[hybrid DFT (HSE06)] Mg2Zn3CdS2Se4 in P1, no. 1, -1.5% biaxial strain in the (100) plane: volume = 23.5 A^3/atom
[DFT (r2SCAN)] tungstia in Pbcn, no. 60, at 12 GPa: min. optical phonon freq. at Γ (imag. as negative) = -119.3 cm-1
[DFT-PBEsol] B3AlP3As in Amm2, no. 38, at 1.5 GPa: volume = 14.0 A^3/atom
[PET-OMat-S (machine-learned potential)] PbSi8C in R3m, no. 160: isotropic shear modulus μ (Hill approximation) = 28.84 GPa, modulus of elasticity (Hill average) = 76.83 GPa, elastic constant C11 = 113.0 GPa, elastic constant C12 = 44.52 GPa, elastic constant C13 = 65.57 GPa, elastic constant C33 = 112.0 GPa